DFT results

At the r²SCAN + SOC level, K5AlW6O22 (space group C2) shows a spin splitting ΔEVB of 0.00 meV, a spin-splitting energy ΔE (CB) of 9 meV and a linear spin-splitting coefficient of the conduction band of 0.12 eV Å.
According to r²SCAN, Ta2WMo (space group P4/mmm) has a bare conduction-electron plasma energy Ep of 7.79 eV, a minimum unscreened plasma energy over polarizations of 7.73 eV, a lowest plasmon excitation energy of 14.99 eV, a −ε′/ε″ (633 nm) of 0.21, a percentage of solar radiation absorbed by an opaque slab of 34 % and a visible light transmittance of a 10 nm film of 28 %.
According to r²SCAN+U+rVV10, NH4Ti(C2O4)2·2H2O (space group P6_422) has an electron DOS effective mass of 9.1 m0, an effective density of states in the conduction band at 300 K of 6.9e+20 cm⁻³, a CB1–CB2 separation within the CBM spin channel of 0.00 eV, a hole effective mass mp* of 33 m0, a valence-band density-of-states effective mass of 14 m0 and an effective DOS Nv (T = 300 K) of 1.4e+21 cm⁻³.
According to r²SCAN + SOC, V5Mn6Ge (space group Cmmm) has a magnetic anisotropy energy density of 0.081 MJ/m³, an E_MCA of 0.0075 meV per magnetic atom, an anisotropy field of 0.56 T, a dimensionless magnetic hardness (κ) of 0.87, a BH_max limit of 27 kJ/m³ and a magnetization due to electron spin of 0.37 T.
According to r²SCAN, Ti2MoGa3 (space group Cmmm) has a g(EF) of 0.32 per eV per atom.
At the r²SCAN+rVV10 level, InAlS2 (space group C2/m) shows an electron DOS effective mass of 0.43 m0, an effective density of states in the conduction band at 300 K of 7.2e+18 cm⁻³, a spacing of the two lowest CBs of 1.68 eV, a hole effective mass mp* of 0.38 m0, a valence-band density-of-states effective mass of 0.51 m0 and an effective DOS Nv (T = 300 K) of 9.1e+18 cm⁻³.
According to r²SCAN, the 99Ru Mössbauer spectrum of Gd6RuSi2S14 (space group P3) has a δ(Ru) relative to metallic Ru of -0.73 mm/s, an eQV_zz(Ru) of -0.03 mm/s, a Vzz(Ru) of -0.34 ×10²¹ V/m² and a (Vxx − Vyy)/Vzz at the Ru site of 0.08.
At the r²SCAN level, Sc3RhC4 (space group Immm) shows an elastic constant C11 of 273 GPa, an elastic constant C12 of 132 GPa, an elastic constant C13 of 93.4 GPa, an elastic constant C22 of 388 GPa, an elastic constant C23 of 128 GPa and an elastic constant C33 of 374 GPa.
At the r²SCAN level, TiIrPd (space group Cmcm) shows an abs. cross section per particle volume (small sphere in water, 400–700 nm) of 7.4 μm²/μm³ and an abs. cross section per particle volume (small sphere in water, 700–1350 nm) of 3.7 μm²/μm³.
At the HSE level, RbGdCdS3 (space group Cmcm) shows a calculated direct band gap of 3.64 eV.
According to r²SCAN, Hf2TiPd3 (space group Cmmm) has a logarithmic volume derivative of the magnetic moment of 0.99 and a bulk modulus of 145 GPa.
According to r²SCAN, Pt4Cd3Al (space group P4/mmm) has a R(450 nm) of 50 %, a R(550 nm) of 55 %, a R(633 nm) of 60 % and a R(650 nm) of 61 %.